With DFT (r2SCAN), we obtain for cubic HfTiFeCo (F-43m) a mean atomic volume of 15 A^3/atom.